[DFT-PBEsol] Sr8IrRu3 (space group Pm-3m, cubic): DOS near EF (about ±0.4 eV) = 0.865 states/eV per atom, Hill shear modulus = 15.93 GPa, polycrystalline Young's modulus (Hill) = 41.84 GPa, frequency of the highest optical mode at Γ in the computed cell = 158.1 cm-1, VRH Poisson's ratio = 0.314, polycrystalline longitudinal elastic wave velocity vl = 3.265 km s⁻¹
[DFT-r2SCAN] FeRh2In (space group R-3m, rhombohedral), under biaxial strain of +1% in the (0001) plane (remark: not the ground state): DOS near EF (about ±0.4 eV) = 0.600 states/eV per atom, frequency of the highest optical mode at Γ in the computed cell = 210.6 cm-1, highest spin magnetic moment among all atomic sites = 3.564 μ_B, ΔE vs. the undeformed cell = 3.076 meV per atom, average in-plane normal stress (+ tensile, − compressive) = 3.270 GPa
[DFT-PBEsol] V4SiS8 (space group F-43m, cubic), at the lattice parameters of V4SiSe8: DOS near EF (about ±0.4 eV) = 0.522 states/eV per atom, spin polarisation near the Fermi level = -6.63 %, highest spin magnetic moment among all atomic sites = 0.896 μ_B
[SCAN] ordered Hf0.5Ti0.5NiW (space group Imm2, orthorhombic): DOS near EF (about ±0.4 eV) = 1.131 states/eV per atom
[DFT (LDA)] Ag2CdSe4 (space group I41/a, tetragonal), under 2 GPa pressure (remark: doubtful: the cell's symmetry or starting geometry may have kept it from a lower structure): DOS near EF (about ±0.4 eV) = 0.391 states/eV per atom
[HSE06+D3(BJ)] NbSnS4 (space group P2/m): DOS near EF (about ±0.4 eV) = 0.296 states/eV per atom
[DFT-r2SCAN] RhSn2 (space group I4/mcm, tetragonal): DOS near EF (about ±0.4 eV) = 0.371 states/eV per atom
[DFT-r2SCAN] CoPtNi2GeSi (space group P4mm, tetragonal): DOS near EF (about ±0.4 eV) = 0.692 states/eV per atom, frequency of the highest optical mode at Γ in the computed cell = 397.1 cm-1
[WC] Cu6TeSe6 (space group R-3m, rhombohedral): DOS near EF (about ±0.4 eV) = 0.450 states/eV per atom
[DFT-HSE06] A15 Mo3Ga (space group Pm-3n, cubic): DOS near EF (about ±0.4 eV) = 0.363 states/eV per atom
[HISS] Al4N2AsSb (space group Pmm2, orthorhombic): DOS near EF (about ±0.4 eV) = 0.137 states/eV per atom
[DFT-HSE06] ordered Pd3AuMg1.5Cd0.5 (space group I4mm, tetragonal): DOS near EF (about ±0.4 eV) = 0.236 states/eV per atom